At the ωB97M-V/C-PCM//B3LYP-D4 level, the hydrolysis of the Si–F bond of Si(OH)$_3$-F in water (pure water, 3 explicit water molecules added, via the associative pathway) (remark: this method missed its lab check) shows a Gibbs free energy barrier at 25 °C (largest rise from the reactants or any preceding minimum) of 84.7 kJ mol⁻¹ and a common logarithm of the transition-state theory (TST) rate per bond per second in pure water at 25 °C of -2.0. At the ωB97M-V/SMD//B3LYP-D4 level, Ti–O bond cleavage by H$_3$PO$_4$ in the titanium silicate cluster model Ti(OH)$_3$-OSi(OH)$_3$ in aqueous solution (3 additional explicit water molecules, 1 M etchant, pathway in which the metal first binds the incoming group) (remark: this method missed its lab check; the metal has fewer neighbors than in many solids, so may react far more easily than its film; the metal may hold too few waters; ωB97M-V's barriers on metals are below measured ones; forms with a further bridge, which can be much lower, were left out) shows an overall free-energy barrier ΔG‡ (25 °C, largest climb from the reactants or any earlier minimum, even an off-pathway one) of 48.4 kJ mol⁻¹ and a log10 of the Eyring rate constant per bond (s⁻¹) at 25 °C and 1 M etchant of 4.3. At the ωB97M-V/SMD//B3LYP-D4 level, the hydrolysis of the Si–F bond in SiH$_2$(SiH$_3$)–F (a cluster model of halogen-etched silicon) in aqueous solution (pure water, 3 explicit water molecules added, via the associative pathway) (remark: this method missed its lab check) shows a Gibbs free energy barrier at 25 °C (largest rise from the reactants or any preceding minimum) of 66.5 kJ mol⁻¹ and a common logarithm of the transition-state theory (TST) rate per bond per second in pure water at 25 °C of 1.1. At the DLPNO-CCSD(T)/CBS//B3LYP-D4 plus ωB97M-V/SMD solvation level, the oxidative attack of H$_2$O$_2$ on the Ge–Si bond of the GeH$_2$(SiH$_3$)–SiH$_3$ cluster model of SiGe in water (+3 explicit H2O, 1 M etchant, 1-step oxidation, alternative to the lowest route found) (remark: this method missed its lab check; ωB97M-V's barriers for Ge and SiGe are far above those from measured etch rates) shows a Gibbs free energy barrier at 25 °C (largest rise from the reactants or any preceding minimum) of 142.0 kJ mol⁻¹. At the r²SCAN-D4/SMD//B3LYP-D4 level, OH⁻-induced rupture of the Ge–Ge bond in the model SiGe cluster GeH(GeH$_3$)(SiH$_3$)-GeH$_3$ in water (direct mechanism with no adduct intermediate, 3 additional explicit waters, etchant concentration 1 mol/L) (remark: this method missed its lab check; ωB97M-V's barriers for Ge and SiGe are far above those from measured etch rates) shows a Gibbs free energy barrier at 25 °C (largest rise from the reactants or any preceding minimum) of 99.9 kJ mol⁻¹ and a log10 of the Eyring rate constant per bond (s⁻¹) at 25 °C and 1 M etchant of -4.7. According to ωB97M-V/SMD//B3LYP-D4, the aqueous oxidation of the Si-Si bond of SiH2(OH)-Si(GeH3)3 (a cluster model of SiGe) by H2O2 (3 further explicit waters, etchant at 1 mol/L, multistep oxidation) (remark: this method missed its lab check) has a Gibbs free energy barrier at 25 °C (largest rise from the reactants or any preceding minimum) of 97.7 kJ mol⁻¹, a log10 of the Eyring rate constant per bond (s⁻¹) at 25 °C and 1 M etchant of -4.3 and a log_10 of the per-bond second-order Eyring rate constant (M⁻¹ s⁻¹) at 25 °C in the dilute limit of -4.3. According to DLPNO-CCSD(T)/CBS//B3LYP-D4 plus ωB97M-V/SMD solvation, the aqueous cleavage of the B-N bond of B(OH)2-NHBH2 (a cluster model of boron nitride) by OH⁻ (plus 3 explicit H2O, etchant conc. 1 M, proceeding associatively) (remark: this method missed its lab check) has a Gibbs free energy barrier at 25 °C (largest rise from the reactants or any preceding minimum) of 87.5 kJ mol⁻¹ and a log10 of the Eyring rate constant per bond (s⁻¹) at 25 °C and 1 M etchant of -2.5. According to ωB97M-V/SMD//B3LYP-D4, HCl-induced splitting of GeH$_2$(OH)-TeGeH$_3$ (GeTe model cluster) at its Ge–Te bond under aqueous conditions (reactants plus 3 explicit H2O, preformed etchant complex conc. 1 M, direct non-adduct route) (remark: this method missed its lab check) has a Gibbs free energy barrier at 25 °C (largest rise from the reactants or any preceding minimum) of 56.4 kJ mol⁻¹ and a log10(k$_{Eyring}$/s⁻¹) per bond at 25 °C with 1 mol/L pre-associated etchant of 2.9. At the DLPNO-CCSD(T)/CBS//B3LYP-D4 plus ωB97M-V/SMD solvation level, the aqueous cleavage of the Si-O bond of Si(CH3)(OH)2-OSiH3 (a cluster model of a low-k organosilicate) by OH⁻ (3 further explicit waters, etchant at 1 mol/L, associative path) (remark: this method missed its lab check) shows a Gibbs free energy barrier at 25 °C (largest rise from the reactants or any preceding minimum) of 66.7 kJ mol⁻¹ and a log10 of the Eyring rate constant per bond (s⁻¹) at 25 °C and 1 M etchant of 1.1. At the LC-ωPBE-D3(BJ)/SMD//B3LYP-D4 level, the aqueous cleavage of the B-O bond of B(OH)2-OSi(OH)3 (a cluster model of borosilicate glass) by water (helped by F⁻) (plus 3 explicit H2O, etchant conc. 1 M, proceeding associatively) (remark: this method missed its lab check) shows a Gibbs free energy barrier at 25 °C (largest rise from the reactants or any preceding minimum) of 45.6 kJ mol⁻¹ and a log10 of the Eyring rate constant per bond (s⁻¹) at 25 °C and 1 M etchant of 4.8. At the LC-ωPBE-D3(BJ)/SMD//B3LYP-D4 level, the aqueous cleavage of the Si-O bond of SiF2-O in the ring SiF2O(SiH2O)2 (a cluster model of strained SiO2) by OH⁻ (3 further explicit waters, etchant at 1 mol/L, associative path) (remark: this method missed its lab check) shows a Gibbs free energy barrier at 25 °C (largest rise from the reactants or any preceding minimum) of 42.1 kJ mol⁻¹ and a log10 of the Eyring rate constant per bond (s⁻¹) at 25 °C and 1 M etchant of 5.4. At the PBE0-D3(BJ)/SMD//B3LYP-D4 level, the aqueous cleavage of the Si-Ge bond of Si(GeH3)F2-GeH3 (a cluster model of SiGe) by HF2⁻ (3 further explicit waters, etchant at 1 mol/L, an alternative to the lowest path found, associative path) (remark: this method missed its lab check; ωB97M-V's barriers for Ge and SiGe are far above those from measured etch rates) shows a Gibbs free energy barrier at 25 °C (largest rise from the reactants or any preceding minimum) of 48.1 kJ mol⁻¹.